1. HfMoO5 [I4mm, no. 107]: DFT-LDA (remark: doubtful: it includes the strain energy of another functional's geometry) ΔH_f -2.72 eV/atom
2. TiZrC2 [P4/mmm, no. 123]: PET-OMAD-S (machine-learned potential) volume 11.4 Å³ per atom
3. CoSi (cobalt monosilicide) [P63/mmc, no. 194]: PET-OMat-S (machine-learned potential) structural energy difference relative to the P213 form 248.1 meV/atom
4. InAl4P2As3 [R3m]: DFT (PBEsol) hole effective mass m_h* harmonically averaged over directions 0.254 m_0
5. Ta5MoC3N3 [Imm2]: DFT (PBEsol) volume 11.5 Å³ per atom
6. FeCoPt2 [Cmmm, no. 65], +4.5% shear strain between [001] and [010]: r2SCAN meta-GGA mean NN distance 2.621 Å, distance from iron to the closest atom in its first coordination shell 2.627 Å, first-shell Fe bond distance (max.) 2.743 Å
7. Ca3GeS [Imma]: r2SCAN meta-GGA volume 28.4 Å³ per atom
8. InGaAl2N4 [Pm, no. 6], +1.5% uniaxial strain along [100], other dimensions held: DFT (PBEsol) lowest zone-center optical phonon frequency (negative if imaginary) 116.2 cm⁻¹, mean electronic dielectric constant ε_∞ 5.733, long-wavelength index of refraction (isotropic average) 2.394
9. Ir2NiRhAl8 [C222, no. 21]: r2SCAN meta-GGA (remark: doubtful: it includes the strain energy of another functional's geometry) ΔH_f -0.63 eV/atom
10. h-boron nitride, +1.12% shear strain between [11-20] and [1-100]: DFT (PBE) (remark: doubtful) hole effective mass m_h* harmonically averaged over directions 0.948 m_0
11. Ba2YNbO6 [Fm-3m], -0.75% biaxial strain in the (001) plane: DFT (PBE) (remark: doubtful) electron band mass 0.67 m_0
12. Ta5Nb [P2/m, no. 10], +1.5% biaxial strain in the (001) plane: DFT (PBEsol) volume 17.9 Å³ per atom